Cu2IrZn (P4/mmm) | r²SCAN+SOC | density of states within about 0.2 eV of the Fermi level: 0.468 states/eV per atom | mean Fermi velocity: 5.010 10⁵ m/s
rhombohedral KGeBi (R3m) | PBEsol+D3(BJ) (remark: doubtful: it includes the strain energy of another functional's geometry) | energy of formation: -0.18 eV per atom
Y2AgGe (Amm2) | MS-PBEl | energy of formation: -0.68 eV per atom
Ir2Ru (Immm) | r2SCAN meta-GGA | volume: 14.0 Å³ per atom
trigonal W3Ta2TiN6 (P3m1) | PET-OMat-S (machine-learned potential) | volume: 10.5 Å³ per atom
TaNi5 (Cmmm) | DFT (PBEsol) | calculated band gap: 0.00 eV
tetragonal InZrMg2 (P4/mmm) | DFT (PBEsol) | volume: 21.7 Å³ per atom
monoclinic NiV4 (C2/m) | DFT (PBEsol) | lowest optical phonon at the zone centre (negative if imaginary): 130.6 cm⁻¹
hexagonal AlGaAg2Zr2 (P-6m2) | HSE06 hybrid DFT | calculated band gap: 0.00 eV
W3Ti (Ama2) | DFT (PBEsol) | resistivity at 300 K: 78.2 μΩ cm
trigonal Ce2N2Se (P-3m1) | DD-RSH-CAM | calculated band gap: 2.23 eV
trigonal WTiTa2C2 (P3m1) | DFT-LDA | density of states within about 0.2 eV of the Fermi level: 0.249 states/eV per atom